Simulation summary

formula, symmetry, case, method, result
AgZn5, Cmmm, -2.25% uniaxial strain along [010], r²SCAN+rVV10, "mean density of states in a window of roughly ±0.2 eV centred on E_F 0.284 states/eV per atom; elastic strain energy 2.427 meV per atom; uniaxial stress (+ tensile, − compressive) -1.820 GPa"
YSe₂ (yttrium diselenide), P4/nmm, -, DFT-r2SCAN, mean density of states in a window of roughly ±0.2 eV centred on E_F 0.137 states/eV per atom